| formula | system | theory | remark | C_Q(¹⁷O) [MHz] | η_Q |
|---|---|---|---|---|---|
| amorphous InGaZnO4 (cooled at 3 K/ps) | O atom (bonded to 1 Ga and 2 Zn; 3.08 Å from the defect) at an O vacancy holding one H (charge -1; as H on metal; the missing O was bonded to 3 In; nearest metals In at 1.9 Å, In at 1.9 Å, In at 2.0 Å, Zn at 2.9 Å and Ga at 3.5 Å) | r2SCAN | such values missed their lab check; a learned potential made the glass; metals trap two of the electrons, and in HSE06 such forms are almost never as stable as charge +1; includes a lasting rearrangement of the glass | 5.04 | 0.26 |